Calculated properties

r²SCAN gives monoclinic lead zinc copper oxide (Pb4ZnCuO6) [C2/m, no. 12] (with the lattice vectors of Ba4ZnCuO6) a net moment of 0.08 μB/atom.
HSE06 predicts that cubic intermetallic NbMn [Pm-3m, no. 221] has an energy of formation of 0.52 eV/atom.
sX-LDA predicts that monoclinic indium aluminum gallium telluride (In2AlGaTe4) [C2, no. 5] has a computed band gap of 0.00 eV.
r2SCAN+D3(BJ)-ATM predicts that orthorhombic intermetallic LaAu2Cd2 [Fmmm, no. 69] has a density of states within about 0.4 eV of the Fermi level of 0.491 states/eV per atom.